Calculated properties

bare β-Si3N4(10-10), etch step CCl4(g) → CCl3 (near the surface, with no covalent bond to it) + Cl (on 1 Si), with the surface's N-Si and N-Si parted (CCl4 breaking its C-Cl bond), 1.32 nm² cell
functional: r2SCAN+rVV10
remark: a lower product lies off this path
change in zero-point energy from the separated reactants to the product: -0.01 eV

(101)-oriented alpha-cristobalite SiO2 with a silanol number of 4.9 OH/nm2 (all single silanols), reaction In-O-H* + ZnEt2 → In-O-ZnEt* + C2H6 (next cycle's ligand exchange; following O-H* + InMe3 → O-InMe2* + CH4 and then O-InMe2* + H2O → O-InMe(OH)* + CH4 and then O-InMe(OH)* + H2O → O-In(OH)2* + CH4; the grafted In is bonded to one O and one OH of the surface), in-plane supercell area of 1.63 nm²
functional: r2SCAN+rVV10
remark: other bonds change too; the starting surface has a lower form
zero-point vibrational energy (ZPVE) correction to the energy of reaction, from separated reactants to separated products: 0.08 eV